Computed values

DFT-r2SCAN predicts that tetragonal Ni₁₇BeGe₆ (space group P4/nmm) has a density of 9.12 g/cm³, an energy above competing phases of 19 meV/atom, a cohesive energy of 4.65 eV/atom and a states at Fermi level of 0.32 per eV per atom.
r2SCAN+U predicts that triclinic MgNiP₂O₇ (space group P1) has a density of 3.65 g/cm³ and an energy above competing phases of 20 meV/atom.
DFT-r2SCAN predicts that monoclinic FeCoNi₄ (space group C2/m) has a density of 9.02 g/cm³, an energy above competing phases of 32 meV/atom, a cohesive energy of 4.71 eV/atom and a states at Fermi level of 0.64 per eV per atom.
Experiment gives CaPo (Fm-3m) a density of 6.04 g/cm³ (halite type). r2SCAN+rVV10 predicts that CaPo (space group Fm-3m) has a density of 6.02 g/cm³ and a cohesive energy of 3.96 eV/atom.
DFT-r2SCAN gives ScHf2IrPt2SnBiSb (space group Imm2) a density of 12.23 g/cm³, an energy above competing phases of 17 meV/atom and a cohesive energy of 5.86 eV/atom.
DFT-r2SCAN gives BaPb (space group Cmcm) a density of 6.85 g/cm³, an energy above competing phases of -56 meV/atom, a cohesive energy of 3.22 eV/atom and a states at Fermi level of 0.28 per eV per atom.
DFT-r2SCAN gives orthorhombic Cs₂HfWB₂O₉ (space group Pna2₁) a density of 4.72 g/cm³, an energy above competing phases of 28 meV/atom and a cohesive energy of 6.30 eV/atom.
DFT-r2SCAN gives hexagonal Zr₃Ru₂CuIn₃ (space group P-62m) a density of 8.77 g/cm³, an energy above competing phases of 13 meV/atom, a cohesive energy of 5.00 eV/atom and a states at Fermi level of 0.51 per eV per atom.